[PBEsol ΔSCF on r2SCAN+rVV10 geometries] bare GaN (10-10) substrate, surface Ga atom (bonded to 3 N, and to N of the adsorbate; level with the adsorbate-free surface's top heavy atom) beside intact adsorbed NH3, at a coverage of 1.01/nm² (remark: its lab check passed, but had no case like this): EB(Ga 2p3/2) − EB(substrate Ga 2p3/2) = 0.35 eV
[PBEsol ΔSCF on r2SCAN+rVV10 geometries] bare In₀.₅Ga₀.₅As (110) substrate, surface Ga atom (bonded to 3 As, and to F of the adsorbate; 0.5 Å below the adsorbate-free surface's top heavy atom) beside reacted SF6 (split into F3S (with no bond to the surface), F (on In), F (on As) and F (on Ga)), at a coverage of 0.69/nm² (remark: its lab check passed, but had no case like this; the alloy is an ordered stand-in; other products may be lower): EB(Ga 2p3/2) − EB(substrate Ga 2p3/2) = 0.09 eV
[PBEsol ΔSCF on r2SCAN+rVV10 geometries] OH-terminated β-Ga₂O₃(010) with 5.8 terminal and 5.8 bridging hydroxyls per nm², Ga atom (in C4H10GaO; bonded to O and C, and to 2 O of the surface) of the adsorbed product of the step O-GaEt2* + N2O → O-GaEt(OEt)* + N2 (earlier: GaEt3 binds at O-H and loses Et as C2H6), at a coverage of 0.73/nm² (remark: not checked against measurements; the product may have lower forms): core-electron binding-energy shift, Ga 2p3/2, relative to Ga bonded to 3 C in GaEt3 gas = 0.03 eV